{"formula": "TiTa7Al2C6", "sg": "P3m1", "case": "-1.5% biaxial strain in the (0001) plane", "xc": "PET-OMAD-S (machine-learned potential)", "strain energy per atom [meV per atom]": 7.313, "mean in-plane stress σ∥ (positive = tensile) [GPa]": -6.412}
{"formula": "Cd2CuO3", "sg": "Immm", "case": "+0.5% biaxial strain in the (100) plane", "xc": "PET-OMAD-S (machine-learned potential)", "strain energy per atom [meV per atom]": 0.663, "mean in-plane stress σ∥ (positive = tensile) [GPa]": 1.721}
{"formula": "Ge3Si5", "sg": "P3m1", "case": "+3.38% shear strain between [1-100] and [0001]", "xc": "GGA-PBEsol", "strain energy per atom [meV per atom]": 3.340, "shear stress component [GPa]": 1.497}
{"formula": "CdZn3Se2Te2", "sg": "Pm", "case": "+2.4% biaxial strain in the (001) plane", "xc": "r2SCAN meta-GGA", "strain energy per atom [meV per atom]": 8.855, "mean in-plane stress σ∥ (positive = tensile) [GPa]": 2.192}
{"formula": "YInN2", "sg": "Cm", "case": "+3.6% biaxial strain in the (010) plane", "xc": "PET-MAD-S 1.6+D3(BJ) (machine-learned potential)", "strain energy per atom [meV per atom]": 36.02, "mean in-plane stress σ∥ (positive = tensile) [GPa]": 11.24}
{"formula": "cubic BZO", "sg": "Pm-3m", "case": "+2% uniaxial strain along [111], other dimensions held", "xc": "GGA-PBEsol", "strain energy per atom [meV per atom]": 4.924, "σ_uniaxial (tensile > 0) [GPa]": 5.302}
{"formula": "Pb2Sn2I7Br", "case": "sheet, +1% biaxial strain in its plane", "xc": "GGA-PBE", "strain energy per atom [meV per atom]": 0.600, "mean in-plane stress (σxx + σyy)/2 (negative in compression) [N/m]": 0.183}
{"formula": "PdTe2", "sg": "P-3m1", "case": "+1.12% shear strain between [1-100] and [0001]", "xc": "PET-OMAD-S (machine-learned potential)", "strain energy per atom [meV per atom]": 0.298, "shear stress component [GPa]": 0.344}